Simulation summary

At the hybrid DFT (HSE06) level, GdAgS2 (gadolinium silver sulfide) in R-3m, No. 166 shows a magnetization M of 1.75 Bohr magnetons per atom. At the DFT (r2SCAN) level, HfMn2Ni9 in P4/mmm (+1.5% uniaxial strain along [100], other dimensions held) shows a magnetization M of 0.94 Bohr magnetons per atom. At the HSE12s level, Cr4InTe8 (chromium indium telluride) in F-43m, No. 216 (ferromagnetic alignment) shows a magnetization M of 0.90 Bohr magnetons per atom. According to hybrid DFT (HSE06), Ba2Mn2O5 (barium manganese oxide) in P4/mmm, No. 123 (remark: not the ground state) has a magnetization M of 0.89 Bohr magnetons per atom.